HSE06 hybrid DFT gives a neutral Sn vacancy (4-fold site) in Sn2GeSi3N8 in R3m (28-atom cell) (remark: doubtful: the moment doesn't fit the electron count, so bands are partly filled on this k-mesh) a calculated largest gap near E_F of 0.542 eV, a calculated HOMO-LUMO gap of 0.000 eV, a total magnetization of the cell of 1.5 μB and a largest atomic spin magnetic moment of 0.565 μB.